First-principles data

formula; system; method; remark; energy relative to the polar form [meV per 4-atom cell]
2D SnSe (monolayer, SnS prototype); in a form with no polar shift, on the polar form's lattice; HSE06 on r2SCAN+rVV10 geometries; not checked against measurements; 68.54
2D GeS (monolayer, SnS prototype); at -2% strain along the zigzag axis with the other axis held, in a form with no polar shift, on the polar form's lattice; r²SCAN; not checked against measurements; 1038.42